Simulation summary

Within MACE-MPA-0 (machine-learned potential), NbO (niobium(II) oxide) (#221) (under biaxial strain of +2% in the (001) plane) is found to have an energy relative to the unstrained cell of 14.93 meV/atom and a mean in-plane stress, positive in tension of 8.959 GPa.